[DFT (LDA)] Mo3Nb2Ta4W3 [I4/mmm, No. 139] (remark: doubtful: it includes the strain energy of another functional's geometry): alloy formation enthalpy from the P4/mmm parent compounds Ta2NbMo3 and Ta2NbW3 = 0.846 meV atom⁻¹